We ran RPBE on the (130) surface of Ti3SbN (Cmcm) and found that its E_ads(O) from RPBE is -2.70 eV.
We ran r2SCAN meta-GGA on ordered YMg0.75Zn0.25 (P4/mmm) and found that its density is 3.88 g/cm³, its formation energy ΔEcp relative to the most competing phases is 5 meV atom⁻¹, its energy of cohesion is 3.06 eV atom⁻¹ and its total density of states (TDOS) at EF is 0.83 per eV per atom.
When orthorhombic magnesium germanium nitride (Pna21) is calculated with a fit to the RPA's screening (on r2SCAN's bands), the range-separation parameter μ is 1.36 Å⁻¹.
We ran r2SCAN+rVV10 on an interstitial neon atom in HgBiAs (P3m1) (remark: with the framework broken) and found that its binding energy of an extra neon atom to the host lattice is -0.98 eV.